DFT results

- amorphous InGaZnO4 of low density (5.24 g/cm³), O atom (bonded to 2 In and 2 Zn; to 2 In and 1 Zn without the defect; 3.40 Å from the defect) at interstitial H (charge +1; as a hydroxyl; nearest metals In at 2.8 Å, Zn at 2.9 Å, In at 3.0 Å, Zn at 3.0 Å and In at 3.1 Å): r2SCAN (remark: not checked against measurements; a learned potential made the glass; includes a lasting rearrangement of the glass; without the cell's charged background, about 0.2 eV higher per unit of positive charge; with the core hole its sign may differ) O 1s BE shift (initial state only) vs. mean O BE of the defect-free film -0.11 eV, initial-state ΔBE(O 1s) vs. the same atom without the defect 0.33 eV
- amorphous indium gallium zinc oxide with an atomic ratio of In:Ga:Zn = 1:4:1, O atom (neighbours Ga at 1.83 Å (which has 5 O), Ga at 1.90 Å (3 O), Ga at 1.92 Å (5 O); 2.64 Å from the defect) at an O vacancy holding one H (charge -1; as H on metal; the missing O was bonded to 1 In and 2 Ga; nearest metals Ga at 1.4 Å, In at 1.9 Å, Ga at 2.1 Å, In at 3.4 Å and Ga at 3.5 Å): r2SCAN (remark: not checked against measurements; a learned potential made the glass; metals trap two of the electrons, and in HSE06 such forms are almost never as stable as charge +1; without the cell's charged background, about 0.2 eV higher per unit of positive charge; with the core hole its sign may differ) O 1s BE shift (initial state only) vs. mean O BE of the defect-free film -0.47 eV, initial-state ΔBE(O 1s) vs. the same atom without the defect -0.58 eV
- amorphous In-Ga-O with In:Ga = 1:2, O atom (bonded to 2 In and 2 Ga; to 2 In and 1 Ga without the defect; 3.97 Å from the defect) at interstitial H (charge -1; as a hydroxyl; nearest metals Ga at 2.5 Å, In at 2.6 Å, Ga at 2.7 Å, In at 2.7 Å and In at 3.5 Å): r2SCAN (remark: not checked against measurements; a learned potential made the glass; metals trap two of the electrons, and in HSE06 such forms are almost never as stable as charge +1; includes a lasting rearrangement of the glass; without the cell's charged background, about 0.2 eV higher per unit of positive charge; with the core hole its sign may differ) O 1s BE shift (initial state only) vs. mean O BE of the defect-free film -0.11 eV, initial-state ΔBE(O 1s) vs. the same atom without the defect 0.49 eV
- amorphous indium gallium zinc oxide with an atomic ratio of In:Ga:Zn = 3:1:1, O atom (bonded to 3 In and 1 Ga; 2.94 Å from the defect) at an O vacancy holding one H (charge -1; as H on metal; the missing O was bonded to 2 In and 1 Ga; nearest metals Ga at 1.9 Å, In at 2.2 Å, In at 2.5 Å, In at 3.5 Å and In at 3.7 Å): r2SCAN (remark: not checked against measurements; a learned potential made the glass; it may ionize in a larger cell; metals trap two of the electrons, and in HSE06 such forms are almost never as stable as charge +1; without the cell's charged background, about 0.2 eV higher per unit of positive charge; with the core hole its sign may differ) O 1s BE shift (initial state only) vs. mean O BE of the defect-free film -0.20 eV, initial-state ΔBE(O 1s) vs. the same atom without the defect -0.08 eV
- amorphous In-Ga-Zn oxide (In:Ga:Zn = 2:1:2), O atom (bonded to 1 In, 1 Ga and 1 Zn; 3.10 Å from the defect) at an O vacancy (charge 0; the missing O was bonded to 1 In, 1 Ga and 2 Zn; nearest metals Zn at 1.5 Å, Ga at 1.7 Å, In at 1.9 Å, Zn at 2.6 Å and Zn at 3.6 Å): r2SCAN (remark: not checked against measurements; a learned potential made the glass; with the core hole its sign may differ) O 1s BE shift (initial state only) vs. mean O BE of the defect-free film -0.20 eV, initial-state ΔBE(O 1s) vs. the same atom without the defect -0.11 eV
- amorphous In-Ga-O with In:Ga = 3:1, O atom (bonded to 4 In; 2.79 Å from the defect) at an O vacancy holding one H (charge -1; as H on metal; the missing O was bonded to 2 In and 2 Ga; nearest metals Ga at 2.0 Å, In at 2.2 Å, In at 2.4 Å, Ga at 2.5 Å and Ga at 3.3 Å): r2SCAN (remark: not checked against measurements; a learned potential made the glass; it may ionize in a larger cell; metals trap two of the electrons, and in HSE06 such forms are almost never as stable as charge +1; includes a lasting rearrangement of the glass; without the cell's charged background, about 0.2 eV higher per unit of positive charge; with the core hole its sign may differ) O 1s BE shift (initial state only) vs. mean O BE of the defect-free film 0.43 eV, initial-state ΔBE(O 1s) vs. the same atom without the defect 0.25 eV
- amorphous indium gallium zinc oxide with an atomic ratio of In:Ga:Zn = 2:1:1, O atom (bonded to 2 In, 1 Ga and 1 Zn; 2.95 Å from the defect) at interstitial H (charge -1; as H on metal; nearest metals In at 1.8 Å, In at 1.9 Å, Ga at 2.8 Å, In at 3.4 Å and Ga at 3.5 Å): r2SCAN (remark: not checked against measurements; a learned potential made the glass; usually not the lowest form at this charge; without the cell's charged background, about 0.2 eV higher per unit of positive charge; with the core hole its sign may differ) O 1s BE shift (initial state only) vs. mean O BE of the defect-free film 0.49 eV, initial-state ΔBE(O 1s) vs. the same atom without the defect 0.09 eV
- amorphous indium gallium zinc oxide with an atomic ratio of In:Ga:Zn = 2:2:1, O atom (bonded to 3 In and 1 Ga; 3.98 Å from the defect) at interstitial H (charge -1; as a hydroxyl; nearest metals Ga at 2.3 Å, In at 2.6 Å, In at 2.7 Å, Ga at 2.7 Å and In at 2.9 Å): r2SCAN (remark: not checked against measurements; a learned potential made the glass; the structure isn't a minimum in HSE06; metals trap two of the electrons, and in HSE06 such forms are almost never as stable as charge +1; without the cell's charged background, about 0.2 eV higher per unit of positive charge; with the core hole its sign may differ) O 1s BE shift (initial state only) vs. mean O BE of the defect-free film 0.01 eV, initial-state ΔBE(O 1s) vs. the same atom without the defect -0.03 eV
- amorphous indium gallium zinc oxide with an atomic ratio of In:Ga:Zn = 2:1:3, O atom (bonded to 2 In and 1 Zn; to 3 In and 1 Zn without the defect; 2.77 Å from the defect) at an O vacancy holding one H (charge +1; as H on metal; the missing O was bonded to 1 In, 2 Ga and 1 Zn; nearest metals Ga at 1.8 Å, Zn at 2.0 Å, Ga at 2.3 Å, In at 2.6 Å and In at 3.3 Å): r2SCAN (remark: not checked against measurements; a learned potential made the glass; without the cell's charged background, about 0.2 eV higher per unit of positive charge; with the core hole its sign may differ) O 1s BE shift (initial state only) vs. mean O BE of the defect-free film 0.17 eV, initial-state ΔBE(O 1s) vs. the same atom without the defect -0.02 eV
- amorphous indium gallium zinc oxide with an atomic ratio of In:Ga:Zn = 4:2:3, O atom (bonded to 1 In, 1 Ga and 1 Zn; 2.80 Å from the defect) at an O vacancy holding one H (charge +1; as H on metal; the missing O was bonded to 2 In and 2 Ga; nearest metals Ga at 1.8 Å, Ga at 2.1 Å, In at 2.5 Å, In at 2.5 Å and Zn at 3.2 Å): r2SCAN (remark: not checked against measurements; a learned potential made the glass; without the cell's charged background, about 0.2 eV higher per unit of positive charge; with the core hole its sign may differ) O 1s BE shift (initial state only) vs. mean O BE of the defect-free film 0.03 eV, initial-state ΔBE(O 1s) vs. the same atom without the defect 0.31 eV
- amorphous indium gallium zinc oxide with an atomic ratio of In:Ga:Zn = 3:1:2, O atom (bonded to 1 In, 1 Ga and 1 Zn; 2.98 Å from the defect) at an O vacancy (charge 0; the missing O was bonded to 1 In, 1 Ga and 2 Zn; nearest metals Ga at 1.8 Å, Zn at 1.9 Å, Zn at 2.4 Å, In at 2.5 Å and In at 3.4 Å): r2SCAN (remark: not checked against measurements; a learned potential made the glass; with the core hole its sign may differ) O 1s BE shift (initial state only) vs. mean O BE of the defect-free film -0.37 eV, initial-state ΔBE(O 1s) vs. the same atom without the defect -0.24 eV
- amorphous indium gallium zinc oxide with an atomic ratio of In:Ga:Zn = 5:1:3, O atom (neighbours Ga at 1.87 Å (which has 4 O), Zn at 1.88 Å (3 O), Zn at 1.91 Å (4 O); 2.86 Å from the defect) at an O vacancy (charge +2; the missing O was bonded to 2 In and 2 Zn; nearest metals In at 2.4 Å, Zn at 2.5 Å, Zn at 2.5 Å, In at 2.7 Å and Zn at 3.0 Å): r2SCAN (remark: not checked against measurements; a learned potential made the glass; without the cell's charged background, about 0.2 eV higher per unit of positive charge; with the core hole its sign may differ) O 1s BE shift (initial state only) vs. mean O BE of the defect-free film 0.15 eV, initial-state ΔBE(O 1s) vs. the same atom without the defect 0.77 eV
- amorphous indium gallium zinc oxide with an atomic ratio of In:Ga:Zn = 1:3:6, O atom (bonded to 1 Ga and 3 Zn; 2.67 Å from the defect) at an O vacancy holding one H (charge -1; as H on metal; the missing O was bonded to 1 Ga and 2 Zn; nearest metals Ga at 1.5 Å, Zn at 1.7 Å, Zn at 1.8 Å, Zn at 2.7 Å and Ga at 3.3 Å): r2SCAN (remark: not checked against measurements; a learned potential made the glass; metals trap two of the electrons, and in HSE06 such forms are almost never as stable as charge +1; without the cell's charged background, about 0.2 eV higher per unit of positive charge; with the core hole its sign may differ) O 1s BE shift (initial state only) vs. mean O BE of the defect-free film -0.11 eV, initial-state ΔBE(O 1s) vs. the same atom without the defect -0.35 eV
- amorphous In-Ga-O with In:Ga = 1:1, O atom (bonded to 1 In and 2 Ga; 3.03 Å from the defect) at interstitial H (charge -1; as H on metal; nearest metals Ga at 1.7 Å, In at 2.0 Å, Ga at 2.7 Å, In at 3.3 Å and In at 3.3 Å): r2SCAN (remark: not checked against measurements; a learned potential made the glass; usually not the lowest form at this charge; without the cell's charged background, about 0.2 eV higher per unit of positive charge; with the core hole its sign may differ) O 1s BE shift (initial state only) vs. mean O BE of the defect-free film -0.07 eV, initial-state ΔBE(O 1s) vs. the same atom without the defect -0.05 eV
- amorphous indium gallium zinc oxide with an atomic ratio of In:Ga:Zn = 1:3:2, O atom (bonded to 2 Ga and 1 Zn; 3.87 Å from the defect) at interstitial H (charge -1; as a hydroxyl; nearest metals Ga at 2.4 Å, In at 2.7 Å, In at 2.8 Å, Ga at 3.1 Å and Zn at 3.4 Å): r2SCAN (remark: not checked against measurements; a learned potential made the glass; metals trap two of the electrons, and in HSE06 such forms are almost never as stable as charge +1; without the cell's charged background, about 0.2 eV higher per unit of positive charge; with the core hole its sign may differ) O 1s BE shift (initial state only) vs. mean O BE of the defect-free film 0.37 eV, initial-state ΔBE(O 1s) vs. the same atom without the defect -0.18 eV
- amorphous In-Ga-Zn oxide (In:Ga:Zn = 1:2:1), O atom (bonded to 1 In, 1 Ga and 1 Zn; 3.88 Å from the defect) at interstitial H (charge +1; as a hydroxyl; nearest metals Ga at 2.4 Å, In at 2.6 Å, In at 2.7 Å, In at 2.9 Å and In at 3.0 Å): r2SCAN (remark: not checked against measurements; a learned potential made the glass; without the cell's charged background, about 0.2 eV higher per unit of positive charge; with the core hole its sign may differ) O 1s BE shift (initial state only) vs. mean O BE of the defect-free film -0.15 eV, initial-state ΔBE(O 1s) vs. the same atom without the defect 0.00 eV
- amorphous In-Ga-Zn oxide (In:Ga:Zn = 3:2:1), O atom (bonded to 1 In, 2 Ga and 1 Zn; 2.90 Å from the defect) at an O vacancy (charge +2; the missing O was bonded to 2 In, 1 Ga and 1 Zn; nearest metals Zn at 2.5 Å, In at 2.8 Å, Ga at 2.8 Å, In at 3.3 Å and In at 3.5 Å): r2SCAN (remark: not checked against measurements; a learned potential made the glass; includes a lasting rearrangement of the glass; without the cell's charged background, about 0.2 eV higher per unit of positive charge; with the core hole its sign may differ) O 1s BE shift (initial state only) vs. mean O BE of the defect-free film 1.22 eV, initial-state ΔBE(O 1s) vs. the same atom without the defect 0.10 eV
- amorphous In-Zn-O with In:Zn = 1:1, O atom (bonded to 1 In and 2 Zn; to 1 In and 3 Zn without the defect; 2.70 Å from the defect) at interstitial H (charge +1; as a hydroxyl; nearest metals Zn at 2.5 Å, Zn at 2.6 Å, Zn at 2.6 Å, Zn at 2.7 Å and Zn at 2.7 Å): r2SCAN (remark: not checked against measurements; a learned potential made the glass; the structure isn't a minimum in HSE06; includes a lasting rearrangement of the glass; without the cell's charged background, about 0.2 eV higher per unit of positive charge; with the core hole its sign may differ) O 1s BE shift (initial state only) vs. mean O BE of the defect-free film -0.10 eV, initial-state ΔBE(O 1s) vs. the same atom without the defect -0.17 eV
- amorphous indium gallium zinc oxide with an atomic ratio of In:Ga:Zn = 1:1:2, O atom (bonded to 1 In, 1 Ga and 2 Zn; 3.80 Å from the defect) at interstitial H (charge +1; as a hydroxyl; nearest metals Zn at 2.3 Å, Ga at 2.4 Å, Ga at 2.7 Å, Zn at 2.9 Å and Zn at 3.1 Å): r2SCAN (remark: not checked against measurements; a learned potential made the glass; includes a lasting rearrangement of the glass; without the cell's charged background, about 0.2 eV higher per unit of positive charge; with the core hole its sign may differ) O 1s BE shift (initial state only) vs. mean O BE of the defect-free film 0.28 eV, initial-state ΔBE(O 1s) vs. the same atom without the defect 0.19 eV